First-principles data

According to r2SCAN, the Σ13 (510)[001] symmetric tilt grain boundary in bcc Ta has a closest Ta-Ta approach of 2.64 Å.